Task: estimate the MACE-MPA-0 (machine-learned potential) result for Ti2MoN3 (Immm) (at 8 GPa).
Answer: average volume per atom 9.5 Å^3/atom

Q: What does DFT-PBEsol give for TaNbMo$_4$P$_6$ (Cm, No. 8)?
A: The average volume per atom is 14.6 Å^3/atom.

Q: What does DFT-PBEsol give for NaBiS2 (P4/mmm)?
A: The average volume per atom is 22.4 Å^3/atom.

Q: What does DFT-PBEsol give for MnSnNP (P3m1, No. 156) (-1% uniaxial strain along [1-100])?
A: The average volume per atom is 16.0 Å^3/atom.

Task: estimate the PW91 result for Cd$_4$PTe$_2$Br (Pmm2, No. 25) (+2.4% uniaxial strain along [100]).
Answer: average volume per atom 33.9 Å^3/atom

Q: What does MACE-MPA-0 (machine-learned potential) give for MoZrN$_2$ (P$\bar{6}$m2, No. 187) (remark: doubtful: it relaxed to a cell whose proportions differ from the given one's by over 8%)?
A: The average volume per atom is 11.2 Å^3/atom.

Task: estimate the MACE-MPA-0 (machine-learned potential) result for PbSiGe2 (P3m1) (-0.8% uniaxial strain along [1-100]).
Answer: average volume per atom 26.5 Å^3/atom

Task: estimate the GFN1-xTB (tight binding) result for Ga$_5$AlN$_6$ (Cm, No. 8).
Answer: average volume per atom 12.9 Å^3/atom